Calculations on the antipolar Pbca phase of HfO₂ with Al and V substituted on 9.38% and 9.38% of the cation sites, respectively (zero stress, one Hf₂₆Al₃V₃O₆₄ special quasirandom structure (SQS)) with r2SCAN+rVV10 (remark: not checked against measurements) yield a pseudocubic short-axis length of 4.941 Å, a median of the three pseudocubic lattice parameters of 5.025 Å and a largest pseudocubic lattice parameter of 5.176 Å. Calculations on gaseous ScH(OiPr)2⁺ (doublet, rearranged, cation of: hydridodiisopropoxoscandium) with ωB97X-D3(BJ) yield a smallest Sc–H separation of 2.859 Å and a smallest Sc–O separation of 1.801 Å. Calculations on silicon solute at the Σ7 CSL symmetric tilt boundary (321)[1̄11] in fcc copper (solute swapped for a Cu atom 0.5 Å from the plane of the boundary, one per 0.96 nm² of boundary area) with DFT (r2SCAN) (remark: this method missed its lab check) yield a segregation energy relative to a substitutional site in bulk Cu (negative = favorable segregation) of -0.12 eV. Calculations on the band of the skeletal bend at W bonded to five F and two O (mixed with the skeletal bend at Hf bonded to F and six O; one mode per cell) at the reacting site after the step O-H* + WF6 → O-WF5* + HF on hydroxylated (1̄11) surface of monoclinic HfO₂ with 2.3 terminal OH/nm² and 2.3 bridging OH/nm² (A_cell = 1.3 nm²) with r2SCAN+rVV10 (remark: not checked against measurements; other bonds also changed, which the equation doesn't show; the product may have lower forms; less sure, as it couples to atoms that were held) yield an out-of-plane IR intensity per cell of 15 km/mol.